Relaxed structures from a DFT study of an adlayer of NO on Si/Ti-terminated Ti5Si3(0001)

They can include metastable forms and reference structures, such as a clean host or a free molecule. Learned potentials proposed many of the starting structures, and made any amorphous part.

A slab (N10O10Si36Ti54, net moment 1.1 μB), relaxed in rev-vdW-DF2 with the first 48 atoms held:
110
Lattice="12.894 0 0 -6.447 11.1665 0 0 0 22.5" pbc="T T F"
Si 6.447 0.807 6
Si 2.525 1.458 6
Si 10.369 1.458 6
Ti 0 1.858 6
Ti 4.838 2.793 6
Ti 8.056 2.793 6
Si 0 4.529 6
Si 3.922 5.18 6
Si 8.972 5.18 6
Ti 6.447 5.58 6
Ti -1.609 6.515 6
Ti 1.609 6.515 6
Si 6.447 8.251 6
Si -2.525 8.902 6
Si 2.525 8.902 6
Ti 0 9.303 6
Ti -4.838 10.237 6
Ti 4.838 10.237 6
Ti 4.298 0 7.276
Ti 8.596 0 7.276
Ti -2.149 3.722 7.276
Ti 2.149 3.722 7.276
Ti -4.298 7.444 7.276
Ti 4.298 7.444 7.276
Ti 1.609 0.929 8.552
Ti 11.285 0.929 8.552
Ti 6.447 1.864 8.552
Si 3.922 2.264 8.552
Si 8.972 2.264 8.552
Si 0 2.915 8.552
Ti 4.838 4.651 8.552
Ti 8.056 4.651 8.552
Ti 0 5.586 8.552
Si -2.525 5.987 8.552
Si 2.525 5.987 8.552
Si 6.447 6.637 8.552
Ti -1.609 8.373 8.552
Ti 1.609 8.373 8.552
Ti 6.447 9.308 8.552
Si -3.922 9.709 8.552
Si 3.922 9.709 8.552
Si 0 10.36 8.552
Ti 4.298 0 9.829
Ti 8.596 0 9.829
Ti -2.149 3.722 9.829
Ti 2.149 3.722 9.829
Ti -4.298 7.444 9.829
Ti 4.298 7.444 9.829
Ti 4.964 2.806 10.934
Si -0.031 4.497 10.918
Ti -1.511 6.597 10.919
Ti -0.022 1.792 11.042
Ti 7.981 2.828 10.986
Ti 6.481 5.559 11.03
Ti -0.013 9.265 10.989
Si 6.44 0.749 11.08
Si 3.936 5.138 11.078
Ti 1.646 6.437 11.064
Si -2.526 8.986 11.111
Ti -4.844 10.229 11.069
Ti 4.779 10.209 11.087
Si 2.561 1.501 11.207
Si 10.323 1.464 11.231
Si 9.055 5.234 11.155
Si 6.43 8.207 11.182
Si 2.497 8.855 11.153
Ti -4.198 7.565 12.411
Ti 2.028 11.156 12.499
Ti 1.564 3.601 12.621
Ti -1.907 3.889 12.645
Ti 4.296 7.206 12.586
Ti 4.405 0.239 12.722
Si 9.097 2.381 13.177
Si 3.809 2.786 13.16
Si -2.24 6.339 13.323
Si 6.66 6.77 13.422
Si 3.551 9.387 13.374
Si 0.044 10.147 13.435
Si 2.404 5.726 13.547
Si -3.877 9.761 13.526
Si -0.363 2.141 13.568
Ti 8.214 4.719 13.698
Ti 1.097 7.926 13.657
Ti 6.317 9.372 13.753
Ti 5.32 4.666 13.912
Ti 10.761 0.472 14.029
Ti 1.848 1.035 14.133
Ti -1.701 8.649 14.138
N 4.038 6.231 14.209
Ti 6.776 1.814 14.286
N -2.772 4.938 14.26
N 8.823 1.03 14.366
N 3.766 1.495 14.356
N -0.816 6.899 14.358
O 4.981 0.805 14.599
N 0.981 2.916 14.561
N -5.157 10.352 14.686
N 7.015 3.81 14.822
O -1.674 4.212 14.758
Ti 0.224 4.967 14.787
N 4.888 10.204 15.037
N 1.555 6.348 15.059
O 5.849 3.257 15.317
O 4.451 5.582 15.331
O 1.701 7.65 15.442
O 7.957 1.116 15.515
O 5.421 9.13 15.528
O -1.327 7.55 15.593
O 1.37 0.091 15.725
O 0.768 3.542 15.841

A slab (N10O10Si36Ti54, net moment 1.1 μB), relaxed in rev-vdW-DF2 with the first 48 atoms held:
110
Lattice="12.894 0 0 -6.447 11.1665 0 0 0 22.5" pbc="T T F"
Si 6.447 0.807 6
Si 2.525 1.458 6
Si 10.369 1.458 6
Ti 0 1.858 6
Ti 4.838 2.793 6
Ti 8.056 2.793 6
Si 0 4.529 6
Si 3.922 5.18 6
Si 8.972 5.18 6
Ti 6.447 5.58 6
Ti -1.609 6.515 6
Ti 1.609 6.515 6
Si 6.447 8.251 6
Si -2.525 8.902 6
Si 2.525 8.902 6
Ti 0 9.303 6
Ti -4.838 10.237 6
Ti 4.838 10.237 6
Ti 4.298 0 7.276
Ti 8.596 0 7.276
Ti -2.149 3.722 7.276
Ti 2.149 3.722 7.276
Ti -4.298 7.444 7.276
Ti 4.298 7.444 7.276
Ti 1.609 0.929 8.552
Ti 11.285 0.929 8.552
Ti 6.447 1.864 8.552
Si 3.922 2.264 8.552
Si 8.972 2.264 8.552
Si 0 2.915 8.552
Ti 4.838 4.651 8.552
Ti 8.056 4.651 8.552
Ti 0 5.586 8.552
Si -2.525 5.987 8.552
Si 2.525 5.987 8.552
Si 6.447 6.637 8.552
Ti -1.609 8.373 8.552
Ti 1.609 8.373 8.552
Ti 6.447 9.308 8.552
Si -3.922 9.709 8.552
Si 3.922 9.709 8.552
Si 0 10.36 8.552
Ti 4.298 0 9.829
Ti 8.596 0 9.829
Ti -2.149 3.722 9.829
Ti 2.149 3.722 9.829
Ti -4.298 7.444 9.829
Ti 4.298 7.444 9.829
Ti 4.932 2.84 10.919
Ti 0.056 1.78 10.995
Ti 6.401 5.578 11.01
Ti 1.536 6.566 10.999
Ti -0.012 9.285 11.04
Ti 4.873 10.245 10.995
Si 6.444 0.788 11.117
Si 2.602 1.47 11.143
Si 10.392 1.456 11.07
Ti 8.084 2.767 11.082
Si 3.857 5.213 11.111
Si 8.938 5.155 11.109
Ti -1.66 6.497 11.057
Si 2.54 8.928 11.088
Ti -4.829 10.222 11.114
Si -0.026 4.46 11.151
Si 6.451 8.206 11.197
Si -2.541 8.922 11.159
Ti 8.639 0.056 12.384
Ti 2.089 3.702 12.464
Ti 4.148 7.463 12.496
Ti 10.702 3.57 12.567
Ti 4.369 0.133 12.673
Ti 8.607 7.301 12.66
Si -0.059 2.597 13.316
Si 4.243 2.965 13.327
Si 2.082 5.945 13.39
Si 3.873 9.765 13.367
Si 0.183 10.346 13.415
Si -2.249 5.841 13.476
Si 6.328 6.836 13.454
Si 8.699 2.262 13.588
Ti 7.477 4.568 13.627
Si -3.72 9.603 13.604
Ti 6.389 1.75 13.661
Ti 6.499 9.403 13.721
Ti -1.413 8.29 13.812
Ti 1.749 8.359 13.757
Ti 11.119 0.886 13.945
Ti 1.809 0.963 13.975
N 8.993 6.009 14.128
N 3.723 1.508 14.22
N 10.246 2.811 14.312
N 1.359 3.058 14.328
N 5.666 3.632 14.304
N 3.257 6.979 14.329
Ti 4.559 5.35 14.415
Ti 0.083 4.951 14.455
O 4.865 0.734 14.597
N 0.133 9.087 14.714
N -4.993 10.321 14.731
N -1.105 6.481 14.813
N 5.128 10.46 14.843
O 8.459 5.198 15.104
O 10.705 2.062 15.391
O 1.057 3.819 15.531
O -1.79 7.408 15.532
O 5.511 9.392 15.489
O 5.284 4.068 15.644
O 3.729 6.579 15.604
O 1.143 8.686 15.55
O 1.509 0.146 15.68

A slab (N10O10Si36Ti54, net moment 1.2 μB), relaxed in rev-vdW-DF2 with the first 48 atoms held:
110
Lattice="12.894 0 0 -6.447 11.1665 0 0 0 22.5" pbc="T T F"
Si 6.447 0.807 6
Si 2.525 1.458 6
Si 10.369 1.458 6
Ti 0 1.858 6
Ti 4.838 2.793 6
Ti 8.056 2.793 6
Si 0 4.529 6
Si 3.922 5.18 6
Si 8.972 5.18 6
Ti 6.447 5.58 6
Ti -1.609 6.515 6
Ti 1.609 6.515 6
Si 6.447 8.251 6
Si -2.525 8.902 6
Si 2.525 8.902 6
Ti 0 9.303 6
Ti -4.838 10.237 6
Ti 4.838 10.237 6
Ti 4.298 0 7.276
Ti 8.596 0 7.276
Ti -2.149 3.722 7.276
Ti 2.149 3.722 7.276
Ti -4.298 7.444 7.276
Ti 4.298 7.444 7.276
Ti 1.609 0.929 8.552
Ti 11.285 0.929 8.552
Ti 6.447 1.864 8.552
Si 3.922 2.264 8.552
Si 8.972 2.264 8.552
Si 0 2.915 8.552
Ti 4.838 4.651 8.552
Ti 8.056 4.651 8.552
Ti 0 5.586 8.552
Si -2.525 5.987 8.552
Si 2.525 5.987 8.552
Si 6.447 6.637 8.552
Ti -1.609 8.373 8.552
Ti 1.609 8.373 8.552
Ti 6.447 9.308 8.552
Si -3.922 9.709 8.552
Si 3.922 9.709 8.552
Si 0 10.36 8.552
Ti 4.298 0 9.829
Ti 8.596 0 9.829
Ti -2.149 3.722 9.829
Ti 2.149 3.722 9.829
Ti -4.298 7.444 9.829
Ti 4.298 7.444 9.829
Ti 4.941 2.829 10.939
Si 0.006 4.535 10.922
Ti 0.007 9.26 10.914
Ti 8 2.802 10.975
Ti 6.45 5.59 11.039
Ti 1.635 6.526 11.007
Ti 4.824 10.245 11.042
Si 6.434 0.79 11.081
Si 3.9 5.157 11.114
Si 9.014 5.185 11.136
Ti -1.573 6.554 11.133
Si -2.523 8.944 11.119
Si 2.53 8.929 11.149
Ti -4.805 10.236 11.11
Si 2.574 1.498 11.215
Si 10.297 1.452 11.177
Ti -0.011 1.79 11.167
Si 6.453 8.226 11.184
Ti -1.911 3.667 12.369
Ti 4.222 7.331 12.527
Ti -4.184 7.457 12.511
Ti 4.435 0.116 12.636
Ti 1.716 3.644 12.595
Ti 1.839 11.152 12.662
Si 3.859 2.677 13.178
Si 9.038 2.594 13.289
Si 3.683 9.581 13.302
Si 2.255 5.855 13.438
Si 6.495 6.881 13.361
Si -0.291 9.644 13.37
Si -3.766 9.679 13.553
Ti 6.427 2.123 13.706
Si -0.31 2.45 13.744
Si -2.097 5.609 13.724
Ti 6.398 9.461 13.698
Ti 1.599 8.243 13.775
Ti 10.898 0.645 13.877
Ti 5.062 4.779 13.857
Ti 8.059 4.909 13.863
Ti 1.848 0.995 14.064
N 3.852 6.38 14.159
N -3.575 6.526 14.202
N 9.02 1.162 14.334
N 3.81 1.31 14.301
Ti -1.914 7.98 14.29
O 5.078 0.714 14.48
O 7.698 0.671 14.502
N 1.212 2.906 14.611
N 6.72 3.865 14.678
N -5.043 10.315 14.698
Ti 0.397 4.937 14.948
N 1.329 6.604 14.924
N 5.024 10.43 14.952
O 5.649 3.278 15.249
N -1.26 6.001 15.245
O 4.25 5.734 15.294
O 8.619 5.963 15.317
O 5.468 9.355 15.498
O 1.856 7.682 15.58
O 1.451 0.089 15.702
O 1.071 3.527 15.929
O -1.497 7.209 15.916

A slab (N10O10Si36Ti54, net moment 1.2 μB), relaxed in rev-vdW-DF2 with the first 48 atoms held:
110
Lattice="12.894 0 0 -6.447 11.1665 0 0 0 22.5" pbc="T T F"
Si 6.447 0.807 6
Si 2.525 1.458 6
Si 10.369 1.458 6
Ti 0 1.858 6
Ti 4.838 2.793 6
Ti 8.056 2.793 6
Si 0 4.529 6
Si 3.922 5.18 6
Si 8.972 5.18 6
Ti 6.447 5.58 6
Ti -1.609 6.515 6
Ti 1.609 6.515 6
Si 6.447 8.251 6
Si -2.525 8.902 6
Si 2.525 8.902 6
Ti 0 9.303 6
Ti -4.838 10.237 6
Ti 4.838 10.237 6
Ti 4.298 0 7.276
Ti 8.596 0 7.276
Ti -2.149 3.722 7.276
Ti 2.149 3.722 7.276
Ti -4.298 7.444 7.276
Ti 4.298 7.444 7.276
Ti 1.609 0.929 8.552
Ti 11.285 0.929 8.552
Ti 6.447 1.864 8.552
Si 3.922 2.264 8.552
Si 8.972 2.264 8.552
Si 0 2.915 8.552
Ti 4.838 4.651 8.552
Ti 8.056 4.651 8.552
Ti 0 5.586 8.552
Si -2.525 5.987 8.552
Si 2.525 5.987 8.552
Si 6.447 6.637 8.552
Ti -1.609 8.373 8.552
Ti 1.609 8.373 8.552
Ti 6.447 9.308 8.552
Si -3.922 9.709 8.552
Si 3.922 9.709 8.552
Si 0 10.36 8.552
Ti 4.298 0 9.829
Ti 8.596 0 9.829
Ti -2.149 3.722 9.829
Ti 2.149 3.722 9.829
Ti -4.298 7.444 9.829
Ti 4.298 7.444 9.829
Ti 4.897 2.823 11.004
Ti 8.044 2.798 10.993
Ti 6.474 5.586 11.042
Ti -1.562 6.61 10.955
Si 2.507 8.893 11.04
Si 6.44 0.791 11.098
Si 2.559 1.459 11.12
Ti -0.025 1.831 11.068
Si -0.018 4.526 11.058
Si 9.033 5.181 11.146
Ti 1.623 6.506 11.057
Si -2.551 8.952 11.127
Ti -0.018 9.322 11.091
Ti -4.873 10.24 11.088
Ti 4.809 10.208 11.052
Si 10.313 1.442 11.195
Si 3.928 5.215 11.165
Si 6.429 8.205 11.194
Ti 2.076 3.712 12.273
Ti -1.972 3.585 12.513
Ti -4.258 7.418 12.484
Ti 4.334 0.125 12.597
Ti 2.004 11.046 12.608
Ti 4.104 7.508 12.718
Si -2.357 5.811 13.138
Si 9.048 2.266 13.321
Si 3.94 2.685 13.315
Si 6.439 6.846 13.394
Si -3.756 9.623 13.443
Si 0.384 2.603 13.52
Si 2.261 5.756 13.507
Si 4.133 10.027 13.498
Si -0.199 10.011 13.589
Ti 6.59 9.413 13.696
Ti 8.115 4.822 13.877
Ti 1.19 7.967 13.858
N 2.824 9.028 13.946
Ti 11.314 1.211 13.991
Ti 6.53 1.98 13.975
Ti 5.057 4.789 13.96
Ti -1.73 8.018 14.021
Ti 1.914 0.739 14.137
N 7.417 0.091 14.248
Ti -0.13 5.258 14.178
N -3.549 6.619 14.21
N 3.756 1.277 14.328
N -1.048 3.294 14.348
N 3.756 6.396 14.306
O 4.98 0.62 14.5
N 5.287 10.524 14.735
N 6.769 3.86 14.754
N -4.971 10.081 14.884
N -0.207 7.057 14.992
O 2.276 8.733 15.201
O 7.337 0.9 15.348
O 8.822 5.871 15.276
O 5.701 3.324 15.364
O 4.255 5.705 15.395
O -0.849 4.148 15.501
O 11.653 0.391 15.668
O -1.187 7.641 15.777
O -4.657 11.004 15.821

A slab (N12O12Si36Ti54, net moment 1.2 μB), relaxed in rev-vdW-DF2 with the first 48 atoms held:
114
Lattice="12.894 0 0 -6.447 11.1665 0 0 0 22.5" pbc="T T F"
Si 6.447 0.807 6
Si 2.525 1.458 6
Si 10.369 1.458 6
Ti 0 1.858 6
Ti 4.838 2.793 6
Ti 8.056 2.793 6
Si 0 4.529 6
Si 3.922 5.18 6
Si 8.972 5.18 6
Ti 6.447 5.58 6
Ti -1.609 6.515 6
Ti 1.609 6.515 6
Si 6.447 8.251 6
Si -2.525 8.902 6
Si 2.525 8.902 6
Ti 0 9.303 6
Ti -4.838 10.237 6
Ti 4.838 10.237 6
Ti 4.298 0 7.276
Ti 8.596 0 7.276
Ti -2.149 3.722 7.276
Ti 2.149 3.722 7.276
Ti -4.298 7.444 7.276
Ti 4.298 7.444 7.276
Ti 1.609 0.929 8.552
Ti 11.285 0.929 8.552
Ti 6.447 1.864 8.552
Si 3.922 2.264 8.552
Si 8.972 2.264 8.552
Si 0 2.915 8.552
Ti 4.838 4.651 8.552
Ti 8.056 4.651 8.552
Ti 0 5.586 8.552
Si -2.525 5.987 8.552
Si 2.525 5.987 8.552
Si 6.447 6.637 8.552
Ti -1.609 8.373 8.552
Ti 1.609 8.373 8.552
Ti 6.447 9.308 8.552
Si -3.922 9.709 8.552
Si 3.922 9.709 8.552
Si 0 10.36 8.552
Ti 4.298 0 9.829
Ti 8.596 0 9.829
Ti -2.149 3.722 9.829
Ti 2.149 3.722 9.829
Ti -4.298 7.444 9.829
Ti 4.298 7.444 9.829
Ti 0.014 1.837 10.812
Si 2.613 8.973 10.88
Ti 4.884 2.816 11.049
Ti 8.023 2.801 10.986
Si 0.002 4.519 10.963
Ti 6.398 5.547 11.014
Ti -1.644 6.463 11.022
Ti 1.555 6.608 11.044
Ti 0.036 9.292 11.011
Si 6.419 0.783 11.124
Si 10.315 1.491 11.131
Si 8.954 5.153 11.061
Ti 4.854 10.255 11.103
Si 2.582 1.472 11.211
Si 3.82 5.164 11.191
Si -2.467 8.878 11.168
Si 6.459 8.179 11.268
Ti -4.762 10.18 11.268
Ti 8.403 0.027 12.532
Ti 4.124 7.386 12.496
Ti 1.64 3.603 12.637
Ti 8.708 7.218 12.575
Ti -1.994 11.107 12.638
Si 0.004 0.299 12.759
Ti -1.302 3.383 12.868
Si 1.525 8.518 12.982
Si 3.713 2.502 13.335
Si 8.922 2.455 13.293
Si 2.15 5.888 13.43
Si 6.367 6.772 13.351
Si 3.659 9.596 13.355
Si -2.059 5.761 13.493
Si -3.512 9.325 13.687
Ti 7.707 4.696 13.803
Ti 6.373 2.013 13.88
N 0.283 3.369 14.044
Ti 4.752 4.773 13.961
Ti -0.968 8.234 14.003
N 9.19 6.077 14.094
Ti 6.344 9.274 14.055
N 8.103 0.862 14.215
Ti 10.927 0.541 14.324
N 3.835 1.04 14.345
N 10.434 2.611 14.27
N 3.597 6.649 14.308
Ti 1.976 0.417 14.374
O 5.133 0.451 14.442
N 0.99 8.228 14.697
N 6.374 3.82 14.771
N -1.105 6.385 14.879
N -4.808 9.671 14.955
N 4.729 10.036 15.133
O 8.681 5.448 15.217
O 7.532 1.22 15.347
O 5.308 3.215 15.315
Ti 0.444 5.146 15.253
O 0.256 3.26 15.437
O 4.1 5.843 15.431
O 10.506 1.955 15.506
O -1.638 7.5 15.571
O 1.687 8.945 15.707
O 5.164 8.899 15.657
Ti 2.407 7.211 15.876
O -4.702 10.659 15.97
N 1.256 5.837 16.727
O 2.169 6.307 17.553

A slab (N12O12Si36Ti54, net moment 1 μB), relaxed in rev-vdW-DF2 with the first 48 atoms held:
114
Lattice="12.894 0 0 -6.447 11.1665 0 0 0 22.5" pbc="T T F"
Si 6.447 0.807 6
Si 2.525 1.458 6
Si 10.369 1.458 6
Ti 0 1.858 6
Ti 4.838 2.793 6
Ti 8.056 2.793 6
Si 0 4.529 6
Si 3.922 5.18 6
Si 8.972 5.18 6
Ti 6.447 5.58 6
Ti -1.609 6.515 6
Ti 1.609 6.515 6
Si 6.447 8.251 6
Si -2.525 8.902 6
Si 2.525 8.902 6
Ti 0 9.303 6
Ti -4.838 10.237 6
Ti 4.838 10.237 6
Ti 4.298 0 7.276
Ti 8.596 0 7.276
Ti -2.149 3.722 7.276
Ti 2.149 3.722 7.276
Ti -4.298 7.444 7.276
Ti 4.298 7.444 7.276
Ti 1.609 0.929 8.552
Ti 11.285 0.929 8.552
Ti 6.447 1.864 8.552
Si 3.922 2.264 8.552
Si 8.972 2.264 8.552
Si 0 2.915 8.552
Ti 4.838 4.651 8.552
Ti 8.056 4.651 8.552
Ti 0 5.586 8.552
Si -2.525 5.987 8.552
Si 2.525 5.987 8.552
Si 6.447 6.637 8.552
Ti -1.609 8.373 8.552
Ti 1.609 8.373 8.552
Ti 6.447 9.308 8.552
Si -3.922 9.709 8.552
Si 3.922 9.709 8.552
Si 0 10.36 8.552
Ti 4.298 0 9.829
Ti 8.596 0 9.829
Ti -2.149 3.722 9.829
Ti 2.149 3.722 9.829
Ti -4.298 7.444 9.829
Ti 4.298 7.444 9.829
Ti -0.015 1.779 10.882
Si 0.016 4.519 10.86
Ti 6.457 5.495 10.95
Ti -0.016 9.238 10.95
Ti 8.049 2.76 11.018
Si 8.995 5.135 11.032
Ti -1.602 6.514 11.012
Ti 4.835 2.749 11.117
Si 3.887 5.152 11.135
Ti 1.596 6.538 11.084
Si -2.557 8.919 11.117
Si 2.539 8.925 11.111
Ti 4.843 10.218 11.059
Si 6.41 0.732 11.215
Si 2.52 1.479 11.155
Si 10.359 1.462 11.174
Si 6.454 8.169 11.222
Ti -4.88 10.241 11.175
Ti 8.581 0.06 12.542
Ti 1.8 3.867 12.495
Ti 4.24 7.364 12.543
Ti -4.127 7.197 12.553
Ti 4.237 0.03 12.73
Ti -1.249 3.532 12.79
Si 6.461 6.617 13.245
Si 0.687 1.809 13.287
Si 0.039 10.198 13.282
Si 3.607 2.505 13.361
Si 9.04 2.451 13.358
Si -2.019 5.837 13.463
Si 3.796 9.615 13.465
Si 2.404 5.974 13.575
Ti -1.457 8.304 13.589
Si -3.769 9.412 13.58
Ti 7.81 4.6 13.714
Ti 1.555 8.359 13.716
Ti 11.372 0.729 13.779
Ti 4.912 4.583 13.807
Ti 6.354 1.805 13.95
N 0.36 3.517 14.031
N 9.233 6.045 14.086
N 8.303 1.066 14.211
N 10.625 2.666 14.194
N 4.112 6.423 14.196
Ti 6.389 8.881 14.355
N 3.592 1.162 14.498
O 4.867 0.565 14.619
N 6.526 3.688 14.701
Ti 0.144 5.422 14.78
N 5.022 10.31 14.837
Ti 1.894 0.287 14.87
N -1.179 6.82 14.911
N 1.577 6.687 15.002
N -4.761 9.557 15.117
O 8.765 5.324 15.163
O 7.534 1.13 15.334
O 10.879 1.812 15.254
O 5.45 3.167 15.303
O 4.4 5.715 15.308
O 0.463 3.687 15.44
O -1.861 7.871 15.435
N 6.669 7.39 15.489
O 1.777 7.967 15.533
O 5.287 9.509 15.869
O -4.475 10.25 16.302
O 6.834 6.717 16.427

A slab (N12O12Si36Ti54, net moment 1 μB), relaxed in rev-vdW-DF2 with the first 48 atoms held:
114
Lattice="12.894 0 0 -6.447 11.1665 0 0 0 22.5" pbc="T T F"
Si 6.447 0.807 6
Si 2.525 1.458 6
Si 10.369 1.458 6
Ti 0 1.858 6
Ti 4.838 2.793 6
Ti 8.056 2.793 6
Si 0 4.529 6
Si 3.922 5.18 6
Si 8.972 5.18 6
Ti 6.447 5.58 6
Ti -1.609 6.515 6
Ti 1.609 6.515 6
Si 6.447 8.251 6
Si -2.525 8.902 6
Si 2.525 8.902 6
Ti 0 9.303 6
Ti -4.838 10.237 6
Ti 4.838 10.237 6
Ti 4.298 0 7.276
Ti 8.596 0 7.276
Ti -2.149 3.722 7.276
Ti 2.149 3.722 7.276
Ti -4.298 7.444 7.276
Ti 4.298 7.444 7.276
Ti 1.609 0.929 8.552
Ti 11.285 0.929 8.552
Ti 6.447 1.864 8.552
Si 3.922 2.264 8.552
Si 8.972 2.264 8.552
Si 0 2.915 8.552
Ti 4.838 4.651 8.552
Ti 8.056 4.651 8.552
Ti 0 5.586 8.552
Si -2.525 5.987 8.552
Si 2.525 5.987 8.552
Si 6.447 6.637 8.552
Ti -1.609 8.373 8.552
Ti 1.609 8.373 8.552
Ti 6.447 9.308 8.552
Si -3.922 9.709 8.552
Si 3.922 9.709 8.552
Si 0 10.36 8.552
Ti 4.298 0 9.829
Ti 8.596 0 9.829
Ti -2.149 3.722 9.829
Ti 2.149 3.722 9.829
Ti -4.298 7.444 9.829
Ti 4.298 7.444 9.829
Ti 0.059 1.809 10.763
Ti 4.933 2.821 10.977
Ti 8.037 2.814 11.01
Si -0.014 4.477 11.042
Si 8.989 5.192 11.04
Ti 6.446 5.543 11.018
Ti -1.583 6.547 10.999
Ti 1.569 6.511 10.975
Ti -0.04 9.318 10.98
Si 6.442 0.797 11.095
Si 10.373 1.487 11.145
Si 3.873 5.158 11.145
Si -2.557 8.896 11.12
Ti 4.766 10.149 11.12
Si 2.611 1.476 11.157
Si 2.483 8.906 11.165
Si 6.447 8.159 11.284
Ti -4.838 10.235 11.251
Ti 8.54 0.097 12.485
Ti 1.824 3.658 12.514
Ti -4.125 7.274 12.591
Ti 4.164 7.295 12.639
Si 12.692 0.341 12.706
Ti -2.049 11.115 12.667
Ti -0.973 2.884 13.093
Si 3.826 2.534 13.202
Si 9.193 2.409 13.287
Si -1.817 5.34 13.361
Si 2.072 5.942 13.414
Si 6.479 6.762 13.383
Si 0.228 9.723 13.443
Si 3.525 9.484 13.532
Si -3.675 9.466 13.733
Ti 7.919 4.686 13.779
Ti 6.446 1.884 13.918
Ti 4.915 4.692 13.872
N -3.363 6.005 13.986
Ti 6.444 9.33 14.011
N 7.358 0.06 14.086
N 0.744 2.959 14.063
N 3.615 1.128 14.224
Ti -1.534 7.708 14.239
N 3.696 6.42 14.376
Ti 10.898 0.421 14.528
O 4.858 0.534 14.535
Ti 1.633 0.993 14.472
N 10.613 2.509 14.472
N 6.599 3.773 14.718
N 0.292 8.501 14.686
N -0.878 5.769 14.889
N -4.877 10.134 14.937
O 8.926 5.441 15.141
O 7.276 0.776 15.249
O 5.532 3.192 15.277
Ti 0.825 4.77 15.303
O 4.218 5.546 15.35
Ti 2.053 7.594 15.336
N 4.939 9.977 15.304
O 1.056 2.71 15.485
O 10.39 1.853 15.679
O 5.477 8.857 15.692
O -1.435 6.711 15.782
O 0.838 8.876 15.955
O -4.757 11.044 15.985
N 1.611 5.895 16.464
O 2.392 6.762 17.046

A slab (N12O12Si36Ti54, net moment 1.1 μB), relaxed in rev-vdW-DF2 with the first 48 atoms held:
114
Lattice="12.894 0 0 -6.447 11.1665 0 0 0 22.5" pbc="T T F"
Si 6.447 0.807 6
Si 2.525 1.458 6
Si 10.369 1.458 6
Ti 0 1.858 6
Ti 4.838 2.793 6
Ti 8.056 2.793 6
Si 0 4.529 6
Si 3.922 5.18 6
Si 8.972 5.18 6
Ti 6.447 5.58 6
Ti -1.609 6.515 6
Ti 1.609 6.515 6
Si 6.447 8.251 6
Si -2.525 8.902 6
Si 2.525 8.902 6
Ti 0 9.303 6
Ti -4.838 10.237 6
Ti 4.838 10.237 6
Ti 4.298 0 7.276
Ti 8.596 0 7.276
Ti -2.149 3.722 7.276
Ti 2.149 3.722 7.276
Ti -4.298 7.444 7.276
Ti 4.298 7.444 7.276
Ti 1.609 0.929 8.552
Ti 11.285 0.929 8.552
Ti 6.447 1.864 8.552
Si 3.922 2.264 8.552
Si 8.972 2.264 8.552
Si 0 2.915 8.552
Ti 4.838 4.651 8.552
Ti 8.056 4.651 8.552
Ti 0 5.586 8.552
Si -2.525 5.987 8.552
Si 2.525 5.987 8.552
Si 6.447 6.637 8.552
Ti -1.609 8.373 8.552
Ti 1.609 8.373 8.552
Ti 6.447 9.308 8.552
Si -3.922 9.709 8.552
Si 3.922 9.709 8.552
Si 0 10.36 8.552
Ti 4.298 0 9.829
Ti 8.596 0 9.829
Ti -2.149 3.722 9.829
Ti 2.149 3.722 9.829
Ti -4.298 7.444 9.829
Ti 4.298 7.444 9.829
Si 2.494 1.43 10.934
Ti -0.051 1.772 10.927
Ti 6.454 5.498 10.92
Ti 1.506 6.523 10.906
Ti -0.04 9.255 10.93
Ti 4.861 2.805 11.035
Ti 7.967 2.802 10.98
Si 8.979 5.163 10.986
Si 2.49 8.881 10.953
Ti -4.919 10.24 10.984
Ti 4.857 10.23 11.113
Si 6.423 0.738 11.227
Si 10.281 1.477 11.188
Si 0 4.432 11.246
Si 3.89 5.166 11.18
Ti -1.538 6.552 11.17
Si -2.591 8.945 11.226
Si 6.438 8.149 11.263
Ti 4.096 0.316 12.598
Ti 8.76 7.111 12.642
Ti 2.396 10.77 12.613
Ti 10.585 3.973 12.703
Ti 4.103 7.894 12.652
Ti 2.489 3.13 12.847
Si 2.634 5.987 13.04
Si 0.011 2.918 13.238
Si 8.733 2.039 13.323
Si 6.212 6.612 13.31
Si -3.983 9.533 13.289
Si -0.065 10.469 13.301
Ti 1.073 0.619 13.372
Ti 7.607 4.445 13.414
Ti 1.123 8.087 13.378
Ti 11.136 1.232 13.735
Ti 6.335 1.8 13.795
Ti -1.671 8.686 13.811
N 2.812 1.485 13.936
N 9.189 5.451 13.887
Ti 6.604 9.043 13.854
N 2.689 9.075 13.92
Ti 4.699 4.629 14.047
Ti 0.413 5.257 14.023
Si -1.979 6.157 13.977
Si 4.313 9.931 14.155
N 9.984 2.841 14.306
N 2.53 4.67 14.271
N -0.462 7.149 14.309
N 5.865 10.902 14.419
N 6.384 3.733 14.64
N -2.99 10.208 14.658
O 5.301 2.953 15.065
O 0.716 7.085 15.115
O -5.798 10.714 15.098
N 7.296 0.882 15.168
O -3.091 5.875 15.229
N 7.062 7.827 15.247
Si 3.538 0.719 15.284
O 10.606 2.059 15.314
O 3.216 9.407 15.337
O 3.42 4.969 15.364
N -0.38 4.474 15.54
O -2.312 9.239 15.465
O 7.788 0.447 16.135
O 7.306 7.203 16.211
O -0.873 4.066 16.514
O 3.895 1.05 16.728
